{"formula": "potassium copper palladium fluoride (K2Cu3PdF12)", "sg": "C2", "xc": "r²SCAN", "hole mass (at 21° from [101]) [m_e]": 16}
{"formula": "intermetallic NiZn2Al", "sg": "Pmmn", "xc": "r²SCAN", "unscreened plasma energy of free electrons [eV]": 6.37, "least unscreened plasma energy over polarisations [eV]": 5.26, "lowest plasmon [eV]": 15.34, "sunlight absorbed by an opaque piece [%]": 38, "daylight through a 10 nm film [%]": 16, "width of hyperbolic range [eV]": 0.00}